| Crystal | Symmetry | System | Functional | Remark | Result | experiment |
|---|---|---|---|---|---|---|
| ScAgNiSn | F-43m, cubic | - | HSE06 | - | cell volume per atom 17.2 Å³ per atom | - |
| Pt3Cd | Pm-3m | -1.6% biaxial strain in the (001) plane | PET-MAD-S 1.6 (machine-learned potential) | - | cell volume per atom 15.9 Å³ per atom | - |
| BaZn3Ga | I4mm, tetragonal | - | OFR2 | - | E_form -0.29 eV/atom | - |
| La3NbO7 | Cmcm | - | HSE06 | - | theoretical band gap 4.46 eV | La3NbO7 (phase not stated): band gap 3.9 eV (powder) |
| AlZn3 | R-3m, rhombohedral | - | r2SCAN | doubtful: the k-mesh, or the interpolation on it, may be too coarse | a-axis lattice constant 5.583 angstrom; lattice parameter c 6.610 angstrom | - |
| CoNi3Cu2 | P3m1, trigonal | - | HSEsol | - | theoretical band gap 0.00 eV | - |
| Ca2In3GaTe8 | Pm, monoclinic | +1.2% biaxial strain parallel to (010) | optPBE-vdW | - | E(ε) − E(0) 1.747 meV/atom; mean biaxial stress (tension positive) 0.675 GPa | - |
| Li2CdBr4 | P-42m, tetragonal | - | r2SCAN | - | average electron effective mass 0.37 m0 | - |